First-principles data

crystal; symmetry; system; functional; result
Sr2AgGa(010); Amm2; 9.1 Å thin film; BLYP; calculated band gap Eg 0.00 eV
Ta6NbMo; Cmmm; -; HISS; average DOS within approximately ±0.4 eV of the Fermi level 0.924 states/eV per atom
SnSiGe2C4; I212121; -; N12-SX; calculated band gap Eg 2.29 eV
ScPdAuZn; F-43m; -; HSE; "average DOS within approximately ±0.2 eV of the Fermi level 0.373 states/eV per atom; mean Fermi velocity ⟨vF⟩ 8.643 10⁵ m/s"
Na2GeS3; P21/c; Te substituting for S (5-fold site), 1 in 12; r²SCAN; energy of substitution 0.90 eV
CsVSSe2; P-1; -; GGA-PBEsol; lowest zone-centre optic mode frequency (negative when imaginary) 42.51 cm⁻¹
MgCr5Se8; I-4m2; S-on-Se substitution (SSe) (next to 4 Cr), site fraction 1/16; GGA-PBEsol; "lattice constant a 7.420 Å; unit cell dimension c 10.49 Å; average bond length at the dopant site (4 nearest neighbors) 2.406 Å; relative variation of the volume per atom -0.974 %"
Hf2WSi2; P4/mbm; (100) surface, 6.6 Å film; GGA-PBEsol; electron work function 4.18 eV
Ba2Ca2P2O; I4/mmm; -; LMBJ; electron effective mass 0.35 m₀
CoPt; -; (10-10) slab, thickness ≈ 9 Å, Ni substituted for the outermost Pt; HSE; calculated band gap Eg 0.00 eV
Na2HOBr; P21/m; (010) surface, 7.4 Å film; r²SCAN; IP 6.02 eV
M-YTaO4; C2/c; Sn substituting for Ta, 1 in 4; r²SCAN; "lattice constant a 7.047 Å; b-axis lattice constant 10.96 Å; unit cell dimension c 5.099 Å; average bond length at the dopant site (4 nearest neighbors) 1.998 Å; relative variation of the volume per atom 0.832 %"